amorphous InGaZnO4, O atom (bonded to 3 In; 3.45 Å from the defect) at an O vacancy (charge 0; the missing O was bonded to 3 In and 1 Zn; nearest metals Zn at 1.6 Å, In at 1.6 Å, In at 2.3 Å, In at 2.5 Å and Ga at 3.6 Å) by LAK on r2SCAN geometries (remark: such values missed their lab check; a learned potential made the glass) -> electric quadrupole coupling constant C_Q of the O-17 nucleus 4.47 MHz
amorphous In-Zn oxide (In:Zn = 1:1), O atom (bonded to 3 In and 1 Zn; 2.78 Å from the defect) at an O vacancy (charge 0; the missing O was bonded to 4 In; nearest metals In at 1.9 Å, In at 2.1 Å, In at 2.2 Å, In at 2.4 Å and Zn at 3.5 Å) by DFT-r2SCAN (remark: such values missed their lab check; a learned potential made the glass; it may ionize in a larger cell) -> electric quadrupole coupling constant C_Q of the O-17 nucleus 2.35 MHz, asymmetry parameter η of the electric field gradient tensor 0.53
a-In–Ga–Zn–O with cation ratio In:Ga:Zn = 5:1:6, O atom (bonded to 2 In and 1 Zn; 2.87 Å from the defect) at an O vacancy holding two H (charge +2; as one H on metal and a hydroxyl; the missing O was bonded to 3 In; nearest metals In at 2.0 Å, In at 2.3 Å, In at 2.6 Å, In at 2.9 Å and In at 3.3 Å) by HSE06 on r2SCAN geometries (remark: such values missed their lab check; a learned potential made the glass) -> electric quadrupole coupling constant C_Q of the O-17 nucleus 5.21 MHz
a-In–Ga–Zn–O with cation ratio In:Ga:Zn = 1:2:1, O atom (bonded to 2 In, 1 Ga and 1 Zn; to 1 In, 1 Ga and 1 Zn without the defect; 2.58 Å from the defect) at an O vacancy holding two H (charge +2; as one H on metal and a hydroxyl; the missing O was bonded to 2 In, 1 Ga and 1 Zn; nearest metals Zn at 2.0 Å, Ga at 2.1 Å, In at 2.5 Å, In at 2.9 Å and Ga at 3.2 Å) by DFT-r2SCAN (remark: such values missed their lab check; a learned potential made the glass) -> electric quadrupole coupling constant C_Q of the O-17 nucleus 1.75 MHz, asymmetry parameter η of the electric field gradient tensor 0.82
a-In–Ga–Zn–O with cation ratio In:Ga:Zn = 4:1:1, O atom (neighbours In at 2.09 Å (which has 5 O), In at 2.18 Å (5 O), In at 2.27 Å (5 O), In at 2.41 Å (5 O); 2.61 Å from the defect) at an O vacancy (charge 0; the missing O was bonded to 2 In and 1 Ga; nearest metals In at 1.6 Å, In at 1.8 Å, Ga at 2.8 Å, In at 3.2 Å and In at 3.9 Å) by DFT-r2SCAN (remark: such values missed their lab check; a learned potential made the glass; includes a lasting rearrangement of the glass) -> electric quadrupole coupling constant C_Q of the O-17 nucleus 2.51 MHz, asymmetry parameter η of the electric field gradient tensor 0.84
a-In–Ga–Zn–O with cation ratio In:Ga:Zn = 1:3:2, O atom (of a hydroxyl; neighbours Ga at 1.96 Å (which has 5 O), Zn at 2.21 Å (5 O); H at 0.966 Å; 0.97 Å from the defect) at interstitial H (charge -1; as a hydroxyl; nearest metals Ga at 2.4 Å, Zn at 2.6 Å, In at 2.9 Å, Zn at 3.0 Å and Zn at 3.0 Å) by LAK on r2SCAN geometries (remark: such values missed their lab check; a learned potential made the glass; metals trap two of the electrons, and in HSE06 such forms are almost never as stable as charge +1; includes a lasting rearrangement of the glass; the sign means little, as η is near 1) -> electric quadrupole coupling constant C_Q of the O-17 nucleus -7.42 MHz, asymmetry parameter η of the electric field gradient tensor 0.88
a-In–Ga–Zn–O with cation ratio In:Ga:Zn = 2:1:1, O atom (bonded to 1 In, 1 Ga and 1 Zn at 1.80 to 2.17 Å), no defects, quench #3 by DFT-r2SCAN (remark: such values missed their lab check; a learned potential made the glass) -> electric quadrupole coupling constant C_Q of the O-17 nucleus 3.85 MHz, asymmetry parameter η of the electric field gradient tensor 0.33
amorphous In-Zn-O with In:Zn = 1:3, O atom (bonded to 1 In and 3 Zn at 1.99 to 2.25 Å), no defects, quench #3 by HSE06 on r2SCAN geometries (remark: such values missed their lab check; a learned potential made the glass) -> electric quadrupole coupling constant C_Q of the O-17 nucleus 1.69 MHz
amorphous In-Ga-Zn oxide (In:Ga:Zn = 2:2:1), O atom (bonded to 2 In and 1 Ga at 1.84 to 2.30 Å), defect-free, quenched sample 1 by DFT-r2SCAN (remark: such values missed their lab check; a learned potential made the glass) -> electric quadrupole coupling constant C_Q of the O-17 nucleus 5.17 MHz, asymmetry parameter η of the electric field gradient tensor 0.37